Compound  System  Method  Remark  Result
amorphous SiO2 with 1.4 free OH per nm²  etch step (*O)3SiF + HF(g) + HF(g) → (*O)2SiF2 + *OH + HF(g) (HF breaking the Si-O back bond, with a second HF as the proton's relay), at the Si that starts bonded to F at 1.58, O at 1.63, O at 1.63 and O at 1.65 Å, whose 1.65 Å bond breaks, 1.45 nm² cell  r2SCAN+rVV10  one patch of a glass that a learned potential made; one site of one small amorphous model; other bonds change too; the surface is metastable, as it has a lower form  zero-point correction to the transition-state energy (relative to the separated reactants) 0.08 eV; zero-point correction to the reaction energy (from the separated reactants to the separated products) 0.12 eV
borophosphosilicate glass (Si28B6P4O75, B:P:Si = 3:2:14)  reaction P=O + HF → P(F)-OH of one molecule with one P=O bond, attack on P with 4 O ligands, at one double bond of length 1.45 Å selected for a low TS, its O attached to 1 P  r2SCAN+rVV10  the glass is a bond-switching model; other bonds change too; the highest of 2 saddles; rough, as the saddle's unstable mode wasn't resolved; a higher saddle may lie on the way  zero-point correction to the transition-state energy (relative to the free gas and the empty glass) 0.11 eV
porous methylated silica glass (SiCOH) containing two CH3 groups per three Si (modeled by Si27C18O45H54)  reaction Si-O + NH3 → Si-NH2 + H-O of one molecule with one Si-O bond, a single typical 1.63 Å bond between the attacked Si (bound to 4 O) and the leaving O (bound to 2 Si, bond angle 137°)  r2SCAN+rVV10  the glass is a bond-switching model; rough, as the saddle's unstable mode wasn't resolved  zero-point correction to the transition-state energy (relative to the free gas and the empty glass) 0.12 eV
a-SiCN:H (39 at.% H, Si36N22C28H54)  reaction Si-CH3 + HBr → Si-Br + CH4 of one molecule with one Si-CH3 bond, a single 1.87 Å bond, picked for its low TS energy, between the attacked Si (bound to 1 N, 3 C) and the leaving C (bound to 3 H, 1 Si, angles to the bond 111°, 111°, 112°)  r2SCAN+rVV10  the glass is a bond-switching model; the highest of 2 saddles; a higher saddle may lie on the way  zero-point correction to the transition-state energy (relative to the free gas and the empty glass) 0.00 eV
silicon-rich hydrogenated amorphous silicon nitride (SiN:H) with 13% H (modelled as Si52N56H16)  reaction Si-N + HF → Si-F + H-N of one molecule with one Si-N bond, at one 1.75 Å bond picked as typical, with the attacked Si bonded to 4 N, and the leaving N to 3 Si at angles of 118° and 127° to the bond  r2SCAN+rVV10  the glass is a bond-switching model; the attacked bond doesn't fully break; a higher saddle may lie on the way  zero-point correction to the transition-state energy (relative to the free gas and the empty glass) 0.06 eV
amorphous Al2O3 with 7.2 OH/nm²  reaction CHO2* + H2 → HCOOH + H* at a full inhibitor layer of HCOOH (bound by HCOOH + OH* → CHO2* + H2O; 4.5 per nm²), slab cell with a surface area of 1.11 nm²  r2SCAN+rVV10  one patch of a glass that a learned potential made; the slab has a lower form  zero-point correction to the transition-state energy (relative to the separated reactants) 0.07 eV